DFT results

formula; symmetry; case; method; result
TaW5; Cmmm; -2.4% uniaxial strain along [001]; EAM (force field); volume per atom 16.0 Å³ per atom
LaHf2Ga2; I4/mmm; -; PET-OMat-S (machine-learned potential); "elastic stiffness c44 44.44 GPa; ν_VRH 0.339; isotropic aggregate VP 3.522 km/s; polycrystalline shear wave velocity 1.739 km/s; Debye temperature ΘD from the average sound velocity 203.1 K"